formula; system; method; TS Rh···F distance (bond cleavage) [Å]; imaginary frequency of the transition state (magnitude, rigid slab) [cm^-1]; net QTAIM charge on the adsorbate in the transition state [e]; change in forward activation energy on including zero-point energy [eV]
Rh–F bond scission in RhF* to give Rh* and F* on Zn-modified Rh(111) (11.9 Zn adatoms per nm²); supercell area of 1.01 nm²; rev-vdW-DF2; 2.76; 58; -0.94; -0.01